Computed values

formula & space group & case & functional & remark & highest phonon wavenumber at q = 0 (without LO–TO splitting) [cm^-1] \\
\hline
WZr₅ & C2/m & - & r²SCAN & without LO-TO splitting & 198 \\
Cs₂TeO₄ & I4/mmm & - & r²SCAN & without LO-TO splitting & 752 \\
BiMgAg & F-43m & under 3 GPa & HSE06 & without LO-TO splitting & 171 \\
Pt₃S & Cmcm & - & r²SCAN & without LO-TO splitting & 376 \\
Rh₄Pt₃Ir & R-3m & - & PET-OMat-S (machine-learned potential) & without LO-TO splitting & 221 \\
Ni₂YMg₂ & I4/mmm & - & LDA & without LO-TO splitting & 363 \\
AlGaZr & P4/nmm & - & MACE-MPA-0 (machine-learned potential) & without LO-TO splitting & 294 \\
HgAuCsTe₂ & Cmme & - & HSE06 & without LO-TO splitting & 193 \\